Simulation summary

- orthorhombic Cd2HgSeS2 [Cmc2_1]: r²SCAN powder d 20.1 pm/V, largest d with pump and harmonic polarised alike 35.7 pm/V, Miller ratio 0.103 pm/V